First-principles data

MgAl$_{3}$ in Cmmm, orthorhombic, +3% biaxial strain parallel to (001), zero out-of-plane strain by PBEsol → near-Fermi-level density of states (DOS, window half-width ≈ 0.2 eV) 0.421 states/eV per atom, half-trace of the in-plane stress tensor (compression negative) 4.009 GPa
TiCo$_{6}$Sn$_{3}$Si$_{3}$ in P3m1, trigonal by PET-OMat-S (machine-learned potential) → lowest optical phonon frequency at Γ (imaginary shown as negative) -100.0 cm⁻¹
InH$_{2}$F in P4/mmm, tetragonal by r2SCAN → near-Fermi-level density of states (DOS, window half-width ≈ 0.2 eV) 0.057 states/eV per atom
Co$_{3}$Fe in P$\bar{3}$m1, trigonal by PBE → mean magnitude of the group velocity on the Fermi surface 2.635 10⁵ m/s, spin polarisation near the Fermi level -64.56 %, largest local magnetic moment (spin contribution) 2.383 μB, direction-averaged ω$_{p}$ 5.598 eV, basal-plane Drude plasma energy ħω_p 5.615 eV, Drude plasma energy ħω_p along the c axis 5.564 eV
YRu$_{3}$Si$_{2}$ in P6/mmm, hexagonal by PBE (remark: doubtful: it includes the strain energy of another functional's geometry) → formation energy from the elements -0.6 eV/atom
TiCuAl$_{2}$ in R3m, rhombohedral by EAM (force field) → G$_{VRH}$ 31.10 GPa, polycrystalline Young's modulus (Hill) 82.94 GPa, elastic constant C$_{11}$ 137.4 GPa, elastic constant C$_{12}$ 68.15 GPa, elastic constant C$_{13}$ 50.67 GPa, elastic constant C$_{33}$ 134.5 GPa
InAl$_{2}$Bi$_{3}$ in P3m1, trigonal by WC → atomic volume 34 Å^3/atom
Al5P4As in Imm2 by PBEsol → atomic volume 21 Å^3/atom